When a neutral vanadium vacancy (Vac_V) (next to 6 C) in Ti3V3C5N (space group P4/mmm) (supercell size: 48 atoms) is calculated with PBEsol+DMFT, the largest lasting moment of a d shell in the paramagnet is 0.441 μB and the largest instantaneous moment of a d shell is 1.780 μB.
We ran PBEsol+DMFT on the (110) surface of VMnFeAl (space group F-43m) (6.0 Å film) and found that its largest lasting moment of a d shell in the paramagnet is 2.947 μB and its largest instantaneous moment of a d shell is 3.249 μB.
When Zr4Fe3RuCo16 (space group P-43m) is calculated with PBEsol+DMFT, the largest lasting moment of a d shell in the paramagnet is 2.643 μB and the largest instantaneous moment of a d shell is 2.825 μB.
When Cu on the Co site (CuCo) in Fe5Co (space group P4/mmm) (substitution level 1/4) is calculated with PBEsol+DMFT, the largest lasting moment of a d shell in the paramagnet is 1.977 μB and the largest instantaneous moment of a d shell is 2.437 μB.
We ran PBEsol+DMFT on the (100) surface of FeB (space group Cmcm) (5.7 Å film) and found that its largest lasting moment of a d shell in the paramagnet is 1.653 μB and its largest instantaneous moment of a d shell is 2.223 μB.
We ran PBEsol+DMFT on CsTiTeSe (space group Cc) and found that its largest lasting moment of a d shell in the paramagnet is 0.748 μB, its largest instantaneous moment of a d shell is 1.616 μB and its mass enhancement of the quasiparticles is 2.271.
We ran PBEsol+DMFT on LiMgPdSn-type CrFeCoGa and found that its largest lasting moment of a d shell in the paramagnet is 1.906 μB and its largest instantaneous moment of a d shell is 2.666 μB.
When the Fe2Pd8Sb (100) surface (space group C2/m) (film 13.3 angstroms in thickness) is calculated with PBEsol+DMFT, the largest lasting moment of a d shell in the paramagnet is 3.065 μB and the largest instantaneous moment of a d shell is 3.139 μB.
We ran PBEsol+DMFT on Mo substituting for W in W2Cr2CN3 (space group P-6m2) (25% Mo) and found that its largest lasting moment of a d shell in the paramagnet is 0.311 μB and its largest instantaneous moment of a d shell is 1.928 μB.
We ran PBEsol+DMFT on Ni on the In site (NiIn) in phi-AgIn2 (substitution level 1/16) and found that its largest lasting moment of a d shell in the paramagnet is 0.047 μB and its largest instantaneous moment of a d shell is 0.932 μB.
We ran PBEsol+DMFT on Ni substituting for Ge in beta-Ge3N4 (space group P63/m) (8.33% Ni) and found that its largest lasting moment of a d shell in the paramagnet is 1.385 μB and its largest instantaneous moment of a d shell is 1.757 μB.
We ran PBEsol+DMFT on the TaW2Mo2 (0001) surface (space group R-3m) (film 9.1 angstroms in thickness) and found that its largest lasting moment of a d shell in the paramagnet is 0.120 μB, its largest instantaneous moment of a d shell is 1.787 μB and its mass enhancement of the quasiparticles is 1.056.
When Ag on the Mn site (AgMn) in L10 manganese aluminum (substitution level 1/16) is calculated with PBEsol+DMFT, the largest lasting moment of a d shell in the paramagnet is 2.641 μB and the largest instantaneous moment of a d shell is 3.026 μB.
We ran PBEsol+DMFT on the (001) surface of Mn2Ge (space group I4/mmm) (12.3 Å film) and found that its largest lasting moment of a d shell in the paramagnet is 2.521 μB and its largest instantaneous moment of a d shell is 2.952 μB.
We ran PBEsol+DMFT on Ta2NbWCo8 (space group P3m1) and found that its largest lasting moment of a d shell in the paramagnet is 0.391 μB and its largest instantaneous moment of a d shell is 1.746 μB.
When a neutral Fe vacancy (VFe) in WMnFe4 (space group F-43m) (supercell size: 24 atoms) is calculated with PBEsol+DMFT, the largest lasting moment of a d shell in the paramagnet is 3.411 μB and the largest instantaneous moment of a d shell is 3.612 μB.
We ran PBEsol+DMFT on Pb substituting for Si (site 2 of 2) in Ti4Pt4GeSi3 (space group I-42m) (1 in 6) and found that its largest lasting moment of a d shell in the paramagnet is 0.055 μB and its largest instantaneous moment of a d shell is 1.585 μB.
When a substitutional Co impurity (CoMn) (site 1 of 4) in manganese (Mn) (space group I-43m) (substitution level 1/29) is calculated with PBEsol+DMFT, the largest lasting moment of a d shell in the paramagnet is 1.526 μB and the largest instantaneous moment of a d shell is 2.506 μB.
We ran PBEsol+DMFT on Bi on the Se site (BiSe) (next to 3 Ta) in TaMoS3Se (space group P3m1) (substitution level 1/6) and found that its largest lasting moment of a d shell in the paramagnet is 0.028 μB and its largest instantaneous moment of a d shell is 1.745 μB.
When the FeCoSb4 (110) surface (space group P2/m) (film 5.6 angstroms in thickness) is calculated with PBEsol+DMFT, the largest lasting moment of a d shell in the paramagnet is 0.400 μB and the largest instantaneous moment of a d shell is 1.755 μB.
We ran PBEsol+DMFT on V2ZnN (space group P63/mmc) and found that its largest lasting moment of a d shell in the paramagnet is 0.218 μB, its largest instantaneous moment of a d shell is 1.865 μB and its mass enhancement of the quasiparticles is 1.335.
We ran PBEsol+DMFT on Rh3Co (space group P63/mmc) and found that its largest lasting moment of a d shell in the paramagnet is 1.088 μB and its largest instantaneous moment of a d shell is 1.774 μB.
We ran PBEsol+DMFT on Mn on the Bi site (MnBi) in rhombohedral bismuth ferrite (substitution level 1/6) and found that its largest lasting moment of a d shell in the paramagnet is 4.739 μB and its largest instantaneous moment of a d shell is 4.764 μB.
When the neutral C interstitial (C_i) in Fe3CoSi4 (space group R3) (supercell size: 32 atoms) is calculated with PBEsol+DMFT, the largest lasting moment of a d shell in the paramagnet is 0.436 μB and the largest instantaneous moment of a d shell is 1.647 μB.